Simulation summary

optB88-vdW//rev-vdW-DF2 predicts that the reaction Me-amd* + O* → CH3NC(CH3)NCH2* + OH* on Ru(10-15) (Me-amd: N,N'-dimethylacetamidinate) (remark: the same calculation in rev-vdW-DF2 missed its lab check) has a transition-state energy relative to the separately adsorbed reactants of 1.71 eV.

optB88-vdW//rev-vdW-DF2 gives N(CH3)2* + N2H4* → HN(CH3)2* + NH2NH* on Mo(110) (remark: the same calculation in rev-vdW-DF2 missed its lab check) a transition-state energy relative to the separately adsorbed reactants of 0.57 eV.

rev-vdW-DF2 predicts that the hydrogen-transfer step H2O* + Me-amd* → OH* + HMe-amd* over Rh(111) (HMe-amd: N,N'-dimethylacetamidine, Me-amd: N,N'-dimethylacetamidinate) (remark: this method missed its lab check) has a transition-state energy relative to the separately adsorbed reactants of 0.19 eV.

optB88-vdW//rev-vdW-DF2 gives the surface reaction CH(ads) + O(ads) → OH(ads) + C(ads) on Ir(211) (remark: the same calculation in rev-vdW-DF2 missed its lab check) a transition-state energy relative to the separately adsorbed reactants of 1.42 eV.